Compound	Symmetry	Case	Theory	Result	experiment
Zn3AuCa	I4mm, No. 107	-	HSE12s	lowest q = 0 optical phonon frequency ν_opt (minus sign if imaginary) 75.76 1/cm	-
AlB5N6	P3m1, No. 156	at 5 GPa	DFT-HSE06	theoretical bandgap energy 4.81 eV	-
MoV2TiN4	P3m1, No. 156	-	DFT-r2SCAN	lowest q = 0 optical phonon frequency ν_opt (minus sign if imaginary) 154.6 1/cm	-
ε-FeSi-type nickel monosilicide	-	-2.4% uniaxial deformation along [111]	DFT (LDA)	average DOS within approximately ±0.2 eV of the Fermi level 0.326 states/eV per atom; strain energy 4.217 meV per atom; uniaxial stress σ (positive in tension) -4.761 GPa	-
Fe2As (diiron arsenide)	P4/nmm, No. 129	-	HSE03	average DOS within approximately ±0.4 eV of the Fermi level 0.435 states/eV per atom; spin polarization near the Fermi level -38.66 %; highest spin moment of any atom 3.185 μ_B	ordered moment = 2.05 μB (Cu2Sb type, for Fe, M(II) site)
Mg4Hg2S3Se3	P3m1, No. 156	-	SevenNet-0 (machine-learned potential)	atomic volume 26.4 Å^3/atom	-
β-NaFeO2-type zinc germanium dinitride	-	-	DFT-r2SCAN	ε∞ (isotropic average) 5.516; directionally averaged long-wavelength refractive index 2.349	ZnGeN2 (Pna21): refractive index = 2.46 (film, at 632.8 nm, along c, ellipsometry)
Ga2AgLiS4	I-42m, No. 121	-	DFT-r2SCAN	electron effective mass 0.25 mₑ	-